Simulation summary

wurtzite ZnO (P63mc), Cu on Zn's site next to Li on Zn's site, charge 0, spin 1, about Cs symmetry, nucleus: Zn with 4 O at 1.96 to 1.97 Å, 3.21 Å from the atom with the most spin, mean of 2 alike by hybrid DFT (HSE06) (remark: the isotropic part lacks core polarization) -> ⁶⁷Zn isotropic hyperfine interaction A_iso -4.48 MHz, ⁶⁷Zn anisotropic hyperfine constant b (A∥ = a + 2b) -0.44 MHz
wurtzite GaN (P63mc), Zn on Ga's site next to Zn on Ga's site, charge -1, spin 1/2, about Cs symmetry, nucleus: Zn with 4 N at 1.99 to 2.06 Å, part of the defect, 2.06 Å from the atom with the most spin, mean of 2 alike by PBEsol on HSE06 geometries (remark: the isotropic part lacks core polarization) -> ⁶⁷Zn isotropic hyperfine interaction A_iso -16.6 MHz, ⁶⁷Zn anisotropic hyperfine constant b (A∥ = a + 2b) 4.70 MHz